First-principles data

Ca2PdSi3 (Fmmm) by r2SCAN meta-GGA → mean Bader basin volume V_Bader of Ca 13.9 Å3, mean Bader basin volume V_Bader of Pd 26.3 Å3, mean Bader basin volume V_Bader of Si 23.5 Å3
La5Sn2Si (Pbam) by r2SCAN meta-GGA → mean Bader charge on lanthanum atoms 1.20 e, mean Bader charge on tin atoms -1.97 e, mean Bader charge on silicon atoms -2.05 e
CoGe4 (I4/mmm) by r2SCAN meta-GGA → real permittivity ε′ at 633 nm 5.7, absorptive part ε2 of the complex permittivity for 633 nm light 20
CmZrO4 (R-3m) by r2SCAN meta-GGA → ⟨q_Bader⟩(Cm) 2.35 e, mean Bader charge on zirconium atoms 2.71 e, mean Bader charge on oxygen atoms -1.27 e
C12H15Cl2O4P (P21) by r2SCAN+rVV10 → C 2p orbital occupancy per atom 2.8, VBM-referenced center of mass of the occupied C 2p partial DOS -4.59 eV, H 1s orbital occupancy per atom 0.7, VBM-referenced center of mass of the occupied H 1s partial DOS -5.05 eV, P 3p orbital occupancy per atom 1.3, VBM-referenced center of mass of the occupied P 3p partial DOS -5.78 eV
Zr2CoCuSn2 (P3m1) by HSE06 hybrid DFT → computed energy gap 0.00 eV
NdCdCr2O8 (I-4m2) by r2SCAN+U shifted to the HSE06 gap → n∞ 2.22, ion-clamped dielectric constant 4.93, refractive index n (λ = 589 nm) 1.86, birefringence in the long-wavelength limit 0.204, Δn(589 nm) 1.956, energy at which direct absorption first reaches 1 per micrometre 1.87 eV
Ta2NbP (Cmcm) by r2SCAN meta-GGA → mean atomic volume 16.4 Å^3/atom